First-principles data

GeIBr in C2/m, No. 12 was studied in GLLB-SC (remark: doubtful), where its harmonic mean of the directional hole effective masses equals 0.736 m_0.